Simulation summary

conversion of adsorbed CH<sub>3</sub>OH to adsorbed CH<sub>2</sub>OH plus adsorbed hydrogen on Ru(10-15) covered beforehand by 1.2 DMBD per nm², 1.69 nm² cell, dmbd: 2,3-dimethylbutadiene
functional: r2SCAN+rVV10//rev-vdW-DF2
remark: the same calculation in rev-vdW-DF2 missed its lab check on clean surfaces' barriers
activation energy (E<sub>a</sub>) relative to the adsorbed reactant state: 0.33 eV
reverse E<sub>a</sub> relative to isolated adsorbed products: 0.95 eV

Ge, pair made of a substitutional S impurity and a substitutional Bi impurity (S<sub>Ge</sub>–Bi<sub>Ge</sub>), experimental lattice parameters, q = 0, S = 1/2, approximately Cs symmetry
functional: PBEsol on HSE06 geometries
remark: this charge is never the stable one; sensitive to the k-mesh
spin population summed over all Bi atoms: 0.02 electrons
spin population summed over all Ge atoms: 0.86 electrons
spin population summed over all S atoms: 0.12 electrons

a-SiC:H (42 at.% H, Si<sub>40</sub>C<sub>44</sub>H<sub>60</sub>), reaction Si-CH3 + HBr → Si-Br + CH4 of one molecule with one Si-CH3 bond, at one 1.89 Å bond picked as typical, with the attacked Si bonded to 3 C and 1 Si, and the leaving C to 3 H and 1 Si at angles of 107°, 107° and 119° to the bond, at the transition state
functional: r2SCAN+rVV10
remark: the glass is a bond-switching model; the highest of 2 saddles
partial charge of the attacked silicon from Bader analysis: 1.69 e
Bader charge q(C) of the leaving atom: -0.05 e
q<sub>Bader</sub>(Br of the molecule): -0.71 e
partial charge (Bader) on the transferred H: -0.09 e

NiAl in Pm-3m, V migration by the vacancy mechanism, on Ni's site, paired with a vacancy of Ni
functional: DFT (r2SCAN)
Bader charge on V in the most stable configuration: 0.07 e
m_V, lowest-energy state: 2.01 Bohr magnetons
defect relaxation volume in the ground state: 3.4 Å³
shortest V-Al distance in the lowest-energy state: 2.56 angstrom
shortest V-Ni distance in the lowest-energy state: 2.83 angstrom

H_Ti in TiSi(210) (Si/Ti-terminated, site depth 0.8 Å), axes b < c < a, H sits at the side of the vacancy, whose formation is included
functional: r2SCAN+rVV10 on rescaled rev-vdW-DF2 geometries
remark: the same calculation in rev-vdW-DF2 missed its lab check on pure metals
E<sub>subst</sub>(H_Ti) relative to ½ H<sub>2</sub>(g) and Ti(s): 2.84 eV
energy of segregation from the corresponding site 5.1 Å deep to this site (negative if favorable): -0.61 eV

zinc-blende ZnS in F-43m, Zn-site Ni (Ni<sub>Zn</sub>)
functional: DD-RSH-CAM
remark: this method missed its lab check on levels
ZPL energy for hole capture by the -1 charge state: 3.89 eV
Franck–Condon shift for hole capture at charge -1: 0.27 eV
avg. phonon energy (h⁺ capture at q = -1): 30 meV
lower limit of the Huang-Rhys parameter for hole capture at q = -1: 9.1
classical barrier for nonradiative hole capture in charge state -1: 12.00 eV
luminescence band maximum for radiative capture of a hole by the defect with charge -1: 3.62 eV

H_i in a-In-Sn-Zn-O (In:Sn:Zn = 4:1:1)
functional: HISS
remark: a learned potential made the glass; not checked against measurements; in r2SCAN it would probably ionise first at some sites; a larger cell would probably lower r2SCAN's barrier at some sites
SD over sites of the lowest one-hop barrier, H moving among the metal atoms, q = -1: 0.34 eV

Ca segregated to the coincidence interface between Mo(001) and TiN(001), substitutional solute on the Mo sublattice at 1.1 Å from the interfacial plane, 0.79 nm² per solute, 8:9 supercell matching, rotation 45°, in-plane strain in TiN of -0.7% and -0.7%
functional: DFT (r2SCAN)
remark: not checked against measurements; an idealized interface, with no sites tried inside the TiN
solute segregation energy, referenced to a substitutional site in bulk Mo (negative values favour segregation): -1.89 eV

4H-SiC, pair made of a C vacancy and Si-site Sc (V<sub>C</sub>–Sc<sub>Si</sub>), charge-state-specific ground-state geometry
functional: hybrid DFT (HSE06)
remark: not checked against measurements
formation energy relative to the unstrained crystal at -1.5% hydrostatic volume strain, defect charge 0: 101 meV
formation energy relative to the unstrained crystal at +1.5% hydrostatic volume strain, defect charge 0: -109 meV
strain-induced shift in formation energy under -2% in-plane biaxial strain on (001), charge state q = 0: 114 meV
strain-induced shift in formation energy under +2% in-plane biaxial strain on (001), charge state q = 0: -232 meV
strain-induced shift in formation energy for the lowest-energy defect orientation, uniaxial stress along [100], -1% strain, q = 0: -46 meV
strain-induced shift in formation energy for the lowest-energy defect orientation, uniaxial stress along [100], +1% strain, q = 0: -72 meV

non-polar orthorhombic (Pbcn) ZrO2 with Ba on 6.25% of the cation sites and Ta on 12.5% of the cation sites, stress-free, one quasi-random Zr26Ta4Ba2O64 cell
functional: r2SCAN+rVV10
remark: not checked against measurements
energy referenced to the polar Pca21 structure: 17.1 meV per formula unit

(2×2) reconstruction of clean GaAs(111)A, reaction Sb(CH3)3(g) → Sb(CH3)2* + CH3* (dissociative adsorption; Sb(CH3)2 goes to the Ga atom and CH3 to the As atom) at two bonded surface atoms (bare Ga and bare As), periodic surface cell, 1.66 nm²
functional: RPBE//r2SCAN+rVV10
remark: not checked against measurements
precursor-state adsorption energy before reaction (negative = bound): -0.04 eV
reaction energy ΔE, separated reactants → product: 0.80 eV

CdTe, interstitial Ru atom (Ru<sub>i</sub>)
functional: r2SCAN+rVV10 with HSE06 band edges
remark: a lower state may be missing
ZPL energy for hole capture by the 0 charge state: 1.11 eV
Franck–Condon shift for hole capture at charge 0: 0.33 eV
PL band width W(300 K) for hole capture by the 0 state: 0.31 eV

a 4-atom Sb cluster on W(110), with half a layer of O in threefold hollows (2×1), lowest form found, unreacted with the surface
functional: r2SCAN+rVV10
remark: this method missed its lab check; a larger cell may hold a lower, longer shape; the flat form isn't level
energy released per atom when isolated adatoms aggregate into the cluster (positive if exothermic): -0.35 eV
energy cost of splitting off one atom as an isolated adatom: -1.23 eV
cohesive energy per atom of the adsorbed cluster, including its bonding to the surface, vs. free atoms (positive = bound): 3.09 eV
reaction energy for dissociation into adsorbed fragments of 2 and 2 atoms: -1.17 eV

wurtzite GaN in P63mc, Si on N's site, neutral, 1 unpaired electron, averaged over directions
functional: PBEsol (partly with r2SCAN force constants) + T-matrix and Boltzmann transport
remark: the same calculation in r2SCAN missed its lab check; leaves out scattering by the defect's spin or reorientation; the change in the bonds probably reaches beyond the atoms calculated; from a small supercell, whose images affect the defect strongly
defect density threshold for 10% suppression of κ<sub>ph</sub> at room temperature: 2.9e+18 cm^-3
defect density threshold for 50% suppression of κ<sub>ph</sub> at room temperature: 4.1e+19 cm^-3

Pt in Fm-3m, Pt-site Ge impurity at the 60° dislocation (b = 1/2⟨110⟩), 1/2⟨110⟩(111) slip system, dislocation line along ⟨110⟩, one defect every 8.3 Å along the dislocation
functional: DFT (PBEsol)
bulk value of the shortest Ge bond length: 2.74 angstrom
Lowdin charge of Ge, bulk: -0.36 e

rhombohedral LaAlO<sub>3</sub>, Al-site Gd (Gd<sub>Al</sub>)
functional: DFT (r2SCAN)
Bader charge on Gd for defect charge state q = 0: 2.07 e